Computed values

SrCuMnAs2(100) slab (I-4m2), 8.1 Å thick by PBEsol -> average nearest-neighbor distance ⟨d_NN⟩ 2.523 Å, distance between the top and bottom atomic planes of the slab 7.936 Å, minimum nearest-neighbour distance 2.323 Å
tetragonal WSi2(001) slab, 11.7 Å thick by PBEsol -> average nearest-neighbor distance ⟨d_NN⟩ 2.556 Å, distance between the top and bottom atomic planes of the slab 10.27 Å, minimum nearest-neighbour distance 2.526 Å
ordered Sn0.5Si0.5O2(100) slab (P-421m), 6.8 Å thick by PBE -> average nearest-neighbor distance ⟨d_NN⟩ 1.750 Å, distance between the top and bottom atomic planes of the slab 6.538 Å, minimum nearest-neighbour distance 1.648 Å
stishovite (SiO2), (101)-oriented surface, 4.5 Å thick by PBEsol -> average nearest-neighbor distance ⟨d_NN⟩ 1.615 Å, distance between the top and bottom atomic planes of the slab 3.796 Å, minimum nearest-neighbour distance 1.612 Å
InGaSe2 (R3m), sheet, 3 layers by PBE+D3(BJ) -> average nearest-neighbor distance ⟨d_NN⟩ 2.572 Å, z_max − z_min of the atomic positions 21.41 Å, average interlayer spacing 8.140 Å
PbBr2 (R-3m), atomically thin sheet, 2L by rev-vdW-DF2 -> average nearest-neighbor distance ⟨d_NN⟩ 3.062 Å, z_max − z_min of the atomic positions 9.778 Å, average interlayer spacing 6.381 Å
2H-WTe2, atomically thin sheet, 1-layer by rev-vdW-DF2 -> average nearest-neighbor distance ⟨d_NN⟩ 2.732 Å, z_max − z_min of the atomic positions 3.631 Å, a-axis length 3.537 Å
ferroelectric LiNbO3(11-20) slab, 10.3 Å thick by PBEsol -> average nearest-neighbor distance ⟨d_NN⟩ 1.875 Å, distance between the top and bottom atomic planes of the slab 9.603 Å, minimum nearest-neighbour distance 1.764 Å
FeBiI (Pmn21), (100) surface, 7.5 Å film by PBEsol -> average nearest-neighbor distance ⟨d_NN⟩ 2.514 Å, distance between the top and bottom atomic planes of the slab 5.830 Å, minimum nearest-neighbour distance 2.461 Å
WCu5(10-10) slab (P6322), 3.9 Å thick by PBE -> average nearest-neighbor distance ⟨d_NN⟩ 2.474 Å, distance between the top and bottom atomic planes of the slab 4.708 Å, minimum nearest-neighbour distance 2.417 Å
ferrite (Fe), (001)-oriented surface, 8.5 Å thick by PBE -> average nearest-neighbor distance ⟨d_NN⟩ 2.456 Å, distance between the top and bottom atomic planes of the slab 7.186 Å, minimum nearest-neighbour distance 2.446 Å
delta-AuSn (P63/mmc), (10-10) surface, 11.3 Å film by PBEsol -> average nearest-neighbor distance ⟨d_NN⟩ 2.787 Å, distance between the top and bottom atomic planes of the slab 9.606 Å, minimum nearest-neighbour distance 2.753 Å
ordered Mg0.5Zn0.5Se(110) slab (P4/mmm), 13.6 Å thick by PBE -> average nearest-neighbor distance ⟨d_NN⟩ 2.641 Å, distance between the top and bottom atomic planes of the slab 11.22 Å, minimum nearest-neighbour distance 2.523 Å
Fe3Pd (Cmmm), (010) surface, 8.4 Å film by PBE -> average nearest-neighbor distance ⟨d_NN⟩ 2.497 Å, distance between the top and bottom atomic planes of the slab 6.932 Å, minimum nearest-neighbour distance 2.441 Å
ZnGeN2 (R3m), (11-20) surface, 4.8 Å film by PBE -> average nearest-neighbor distance ⟨d_NN⟩ 1.842 Å, distance between the top and bottom atomic planes of the slab 3.650 Å, minimum nearest-neighbour distance 1.758 Å
AuCuSn2 (P-3m1), (10-10) surface, 14.9 Å film by PBE -> average nearest-neighbor distance ⟨d_NN⟩ 2.692 Å, distance between the top and bottom atomic planes of the slab 13.31 Å, minimum nearest-neighbour distance 2.640 Å
TiIrSi2(010) slab (P21/m), 4.0 Å thick by PBEsol -> average nearest-neighbor distance ⟨d_NN⟩ 2.487 Å, distance between the top and bottom atomic planes of the slab 2.619 Å, minimum nearest-neighbour distance 2.439 Å
TiNbGe2Si2(100) slab (C2), 8.5 Å thick by PBEsol -> average nearest-neighbor distance ⟨d_NN⟩ 2.551 Å, distance between the top and bottom atomic planes of the slab 6.729 Å, minimum nearest-neighbour distance 2.473 Å
ordered GeS0.5Se0.5(010) slab (Cm), 3.8 Å thick by PBEsol -> average nearest-neighbor distance ⟨d_NN⟩ 2.476 Å, distance between the top and bottom atomic planes of the slab 1.785 Å, minimum nearest-neighbour distance 2.431 Å
NbAsP(100) slab (C2/m), 15.8 Å thick by r²SCAN -> average nearest-neighbor distance ⟨d_NN⟩ 2.459 Å, distance between the top and bottom atomic planes of the slab 14.25 Å, minimum nearest-neighbour distance 2.183 Å
MnFe(110) slab (Pm-3m), 5.9 Å thick by PBEsol -> average nearest-neighbor distance ⟨d_NN⟩ 2.359 Å, distance between the top and bottom atomic planes of the slab 3.840 Å, minimum nearest-neighbour distance 2.351 Å
TaSSe (P63mc), sheet, 2 layers by PBE+D3(BJ) -> average nearest-neighbor distance ⟨d_NN⟩ 2.512 Å, z_max − z_min of the atomic positions 9.303 Å, average interlayer spacing 6.051 Å
Cd3Se2Te (P3m1), (11-20) surface, 9.0 Å film by PBE -> average nearest-neighbor distance ⟨d_NN⟩ 2.668 Å, distance between the top and bottom atomic planes of the slab 7.618 Å, minimum nearest-neighbour distance 2.623 Å
W3MoS7Te (Cm), atomically thin sheet, 1-layer by r2SCAN+D3(BJ) -> average nearest-neighbor distance ⟨d_NN⟩ 2.426 Å, z_max − z_min of the atomic positions 3.615 Å, a-axis length 3.219 Å, b-axis length 11.09 Å
NiCuAl3(11-20) slab (P3m1), 6.1 Å thick by PBEsol -> average nearest-neighbor distance ⟨d_NN⟩ 2.415 Å, distance between the top and bottom atomic planes of the slab 4.206 Å, minimum nearest-neighbour distance 2.351 Å
SnGeS2Se2 (P2/m), atomically thin sheet, 2L by PBE+D3(BJ) -> average nearest-neighbor distance ⟨d_NN⟩ 2.524 Å, z_max − z_min of the atomic positions 9.032 Å, average interlayer spacing 5.829 Å
WSiGe (Pmmn), (010) surface, 16.0 Å film by PBEsol -> average nearest-neighbor distance ⟨d_NN⟩ 2.606 Å, distance between the top and bottom atomic planes of the slab 14.95 Å, minimum nearest-neighbour distance 2.503 Å
Al3AsSb2(11-20) slab (P3m1), 10.6 Å thick by PBEsol -> average nearest-neighbor distance ⟨d_NN⟩ 2.551 Å, distance between the top and bottom atomic planes of the slab 9.284 Å, minimum nearest-neighbour distance 2.427 Å
ordered CdSe0.5Te0.5(11-20) slab (P3m1), 6.8 Å thick by PBE -> average nearest-neighbor distance ⟨d_NN⟩ 2.674 Å, distance between the top and bottom atomic planes of the slab 5.057 Å, minimum nearest-neighbour distance 2.599 Å
Sb6SSe2Te6 (Cm), atomically thin sheet, 1-layer by PBE+D3(BJ) -> average nearest-neighbor distance ⟨d_NN⟩ 2.911 Å, z_max − z_min of the atomic positions 7.298 Å, a-axis length 7.183 Å
NaAgClBr(11-20) slab (R3m), 8.1 Å thick by PBEsol -> average nearest-neighbor distance ⟨d_NN⟩ 2.638 Å, distance between the top and bottom atomic planes of the slab 6.820 Å, minimum nearest-neighbour distance 2.535 Å
ordered InSe0.5S0.5 (R3m), atomically thin sheet, 2L by PBE+D3(BJ) -> average nearest-neighbor distance ⟨d_NN⟩ 2.599 Å, z_max − z_min of the atomic positions 13.48 Å, average interlayer spacing 8.207 Å